Computed values

monoclinic ThB4O8 (#15) by r2SCAN -> r.m.s. amplitude of vibration of oxygen parallel to the a axis at 298 K 0.066 Å, RMS atomic displacement (O, b axis, 298 K) 0.066 Å, O c-axis RMS displacement at 298 K 0.066 Å
SrPtIn2 (Cmcm) by r2SCAN -> pressure coefficient of the highest-frequency mode 4.7 cm-1/GPa, γ_i of the highest-frequency mode 1.70, minimum phonon Gruneisen parameter with a low-frequency cutoff of 50 cm-1 0.8, bulk modulus of elasticity 57 GPa